Er$_5$Pt$_3$ [P6$_3$/mcm] | r2SCAN | ratio of absorption cross-section to particle volume for a small sphere suspended in water at wavelengths of 400 to 700 nm: 21 μm²/μm³ | ratio of absorption cross-section to particle volume for a small sphere suspended in water at wavelengths of 700 to 1350 nm: 4.8 μm²/μm³
BaPt$_2$GaGe [P4/nmm] | r2SCAN | ratio of absorption cross-section to particle volume for a small sphere suspended in water at wavelengths of 400 to 700 nm: 26 μm²/μm³ | ratio of absorption cross-section to particle volume for a small sphere suspended in water at wavelengths of 700 to 1350 nm: 6.3 μm²/μm³
Mg$_3$AgAu$_{12}$ [P4/mmm] | r2SCAN | ratio of absorption cross-section to particle volume for a small sphere suspended in water at wavelengths of 400 to 700 nm: 27 μm²/μm³ | ratio of absorption cross-section to particle volume for a small sphere suspended in water at wavelengths of 700 to 1350 nm: 1.3 μm²/μm³
Ca$_6$YSe$_8$ [Fm$\bar{3}$m] | r2SCAN+rVV10 | ratio of absorption cross-section to particle volume for a small sphere suspended in water at wavelengths of 400 to 700 nm: 0.30 μm²/μm³ | ratio of absorption cross-section to particle volume for a small sphere suspended in water at wavelengths of 700 to 1350 nm: 6.5 μm²/μm³